Calculated properties

* CrRhAs(10-10) surface in P-62m, 11.1 Å thick film: r2SCAN meta-GGA (remark: not the ground state) electron work function 4.2 eV
* SrHfIr2Al(100) surface in I-4m2, 4.2 Å thick film: HLE17 electron work function 3.6 eV
* Mn2AlSi(100) surface in I4/mmm, 3.7 Å thick film: DFT (PBEsol) electron work function 4.5 eV
* Sc4Au3Sn(10-10) surface in R-3m, 6.9 Å thick film: MS1 electron work function 3.5 eV
* Rb2TcBr2I4(001) surface in C2/m, 12.6 Å thick film: DFT (PBEsol) electron work function 5.1 eV
* MoSi2-type OsAl2(001) surface, 8.3 Å thick film: HSE12 (remark: doubtful) electron work function 2.6 eV
* Sc4PdGa3(110) surface in P4/mmm, 4.7 Å thick film: DFT (PBEsol) electron work function 3.7 eV
* chromium metal(311) surface in Im-3m, 11.5 Å thick film: HLE17 electron work function 4.2 eV; vs experiment: Cr (Im-3m): work function 4.5 eV (in vacuum)